Compound	Space group	System	Method	Remark	Result
Cu	Fm-3m	cleavage on the (311) plane, cut between atomic planes 1.08 Å apart	r2SCAN+rVV10 on r2SCAN geometries	not checked against measurements	work of cleavage into two relaxed (1×1) surfaces 4.30 J m⁻²; rigid decohesion energy (sum over both surfaces, no relaxation) 4.42 J m⁻²; maximum traction under rigid separation (estimated at the r2SCAN peak-traction opening) 24.5 GPa
Co	P63/mmc	(0001) cleavage through a layer of substitutional Ti on Co sites, Γ_Ti = 4.78 nm⁻² (1 per 4 primitive 2D cells), cell charge q = 0, cleaved between atomic planes spaced by 1.98 Å	DFT (PBEsol)	not checked against measurements	energy per unit cross-sectional area to cleave into two relaxed surfaces 4.96 J m⁻²
Al	Fm-3m	cleavage through a sheet of Cu on Al sites in the (111) plane, 3.63 Cu per nm² or 1 per 4 primitive cells of the plane, neutral cell, cut between atomic planes 2.30 Å apart	DFT (r2SCAN)	not checked against measurements	energy per unit cross-sectional area to cleave into two relaxed surfaces 1.925 J m⁻²